HgSrBaGe (space group F-43m) was studied in r²SCAN, where its ρ_calc equals 6.444 g/cm^3, its mean distance to the closest neighbouring atom equals 3.467 Å, its lattice parameter a equals 8.008 Å and its ⟨d⟩ from the Ge site to its 8 NNs equals 3.467 Å.